Computed values

PBEsol run on La2NO2PPd2 [P4mm, no. 99] finished: ρ = 7.135 g/cm3, average nearest-neighbor distance = 2.258 Å, a-axis lattice constant = 4.145 Å, length of lattice vector c = 7.689 Å, average distance from the N site to its 4 nearest neighbors = 2.087 Å
PBEsol run on Sr4Au4In3Ag [P1] finished: ρ = 8.636 g/cm3, average nearest-neighbor distance = 2.923 Å, a-axis lattice constant = 5.901 Å, b-axis lattice constant = 6.557 Å, length of lattice vector c = 8.812 Å, mean nearest-neighbour (NN) distance of silver for a coordination number of 10 = 3.239 Å